First-principles data

## clean NiSi(010) slab (Miller indices referred to the Pnma cell with b shortest), Cl atom (bonded to Mo, and to Si of the surface) of intact adsorbed MoO2Cl2, adsorbed at an areal density of 0.89/nm²
r²SCAN on r²SCAN+rVV10 geometries results
remark: the thin slab distorts; the surface is metastable, as it has a lower form
atoms-in-molecules (AIM) charge on Cl in the ground state: -0.70 e
Bader charge of Cl with the core hole (hole charge included): -0.08 e
core-hole-induced increase in the adsorbate's Bader electron count (overestimates CT): 0.52

## dissociation of adsorbed TiBr<sub>4</sub> into TiBr<sub>3</sub>* and Br* on Al-terminated Al<sub>3</sub>Ti(110)
harmonic transition-state theory on r²SCAN+rVV10//rev-vdW-DF2 results
remark: the same calculation in rev-vdW-DF2 missed its lab check on barriers; may include the slab's own magnetism; no saddle was found on the path
base-10 logarithm of the reactive sticking coefficient at 300 °C: 0.0